First-principles data

When polar orthorhombic (Pca21) ZrO2 (clamped to the polar phase's (001) plane at -2% biaxial strain, in its own lowest orientation) is calculated with DFT-LDA (remark: not checked against measurements), the relative energy (polar Pca2_1 film = 0) is -24.1 meV per formula unit.